formula & system & theory & remark & quadrupole coupling C_Q of ¹⁷O [MHz] \\
\hline
amorphous InGaZnO4 (cooled at 3 K/ps) & O atom (bonded to 2 In and 1 Zn; 3.73 Å from the defect) at interstitial H (charge -1; as a hydroxyl; nearest metals Ga at 2.4 Å, In at 2.5 Å, Zn at 2.6 Å, In at 2.6 Å and Ga at 3.5 Å) & HSE06 on r2SCAN geometries & such values missed their lab check; a learned potential made the glass; metals trap two of the electrons, and in HSE06 such forms are almost never as stable as charge +1; includes a lasting rearrangement of the glass & 5.14 \\